DFT results

DFT (r2SCAN) gives SrSc₂Hf₂Sb₂S in I4/mmm a ρ of 7.06 g/cc, an energy relative to the most stable decomposition products of 58 meV per atom, a cohesive energy of 4.97 eV atom⁻¹ and a DOS at the Fermi level of 0.65 per eV per atom.
hybrid DFT (HSE06) gives GeAs₂Te₄ in R3̄m a calculated band gap E_g of 0.48 eV.
r2SCAN+rVV10 predicts that Cs3Pd6Tl2Pb2Sn2 in P-3m1 has a ΔH_f of -0.29 eV atom⁻¹.
TASK gives SrLa2Ga2O7 in Ama2 a calculated min. direct gap minus E_g (TASK mGGA) of 0.00 eV.
DFT (r2SCAN) gives the (213̄0) face of BaSi₂O₅ in P3₁21 (remark: perhaps lowered by a distortion) a specific surface energy of 0.78 J m-2.
DFT (r2SCAN) gives the (001) surface of NiIn14Ge6S28 in P-1 a specific surface energy of 0.24 J m-2.
r2SCAN+rVV10 predicts that Hg₁₀GeTcSe₄S₈ in Pc has a ΔH_f of -0.12 eV atom⁻¹.
DFT (r2SCAN) gives HfCo₂Zn in Fm3̄m a ρ of 11.07 g/cc, an energy relative to the most stable decomposition products of -4 meV per atom, a cohesive energy of 4.57 eV atom⁻¹ and a DOS at the Fermi level of 0.43 per eV per atom.
hybrid DFT (HSE06) predicts that InI in Fm3̄m has a calculated minimum direct band gap of 1.86 eV, a calculated E_gap with SO coupling of 1.78 eV, a ρ of 4.60 g/cc and an energy relative to the most stable decomposition products of 15 meV per atom. Experiment gives InI (Cmcm) a density of 5310 kg/m³.
hybrid DFT (HSE06) predicts that LiGdMgSiO₄F₂ in I4₁/acd has a calculated minimum direct band gap of 6.63 eV, a ρ of 4.71 g/cc and an energy relative to the most stable decomposition products of 19 meV per atom.
DFT (r2SCAN) predicts that the (0001) surface of rhombohedral LaOF in R-3m has a specific surface energy of 0.42 J m-2.
r2SCAN+rVV10 predicts that GeSi₈ in P2₁ has a magnetic moment of 0.00 μB per atom.
DFT (r2SCAN) gives the (201̄) face of Ti₆CN₃ in P2₁/m an E_vac − E_F of 4.08 eV.
DFT (r2SCAN) gives the (001) face of CsKLa₂Th₂Ti₂O₁₂ in Pmma a VBM depth below vacuum of 2.63 eV.
DFT (r2SCAN) gives YPt₅In₂ in I4/mmm a ΔH_f of -0.78 eV atom⁻¹.
DFT (r2SCAN) predicts that the (0001) face of Mg₂Sn₅Te₈ in P3̄m1 has an E_vac − E_F of 5.07 eV.
hybrid DFT (HSE06) predicts that Cs5SbTe4O4F26 in P1 has a calculated E_gap with SO coupling of 5.07 eV.
DFT (r2SCAN) predicts that Li₂ZnPtTi₂O₈ in P2₁2₁2₁ has a ρ of 5.59 g/cc, an energy relative to the most stable decomposition products of 6 meV per atom and a cohesive energy of 5.35 eV atom⁻¹.
DFT (r2SCAN) predicts that CaMg7O8 in Fm-3m has a rigidity modulus of 120 GPa and a modulus of elasticity in tension of 288 GPa.
DFT (r2SCAN) predicts that the (101̄7) face of NiGeO₃ in R3̄ has a specific surface energy of 1.24 J m-2.
DFT (r2SCAN) predicts that Ba4Y3F17 in R-3 has a mean atomic volume of 14.9 Å^3/atom.
r2SCAN+rVV10 predicts that CsAgHfSe₃ in P2₁/m has a bulk modulus B of 33 GPa.
hybrid DFT (HSE06) predicts that Nd₂Ge₂O₇ in Fd3̄m (remark: 4f levels left out) has a calculated minimum direct band gap of 4.62 eV and a calculated E_gap with SO coupling of 4.41 eV.
DFT (r2SCAN) predicts that HoScRe3Os in P63mc has a mean atomic volume of 17.6 Å^3/atom.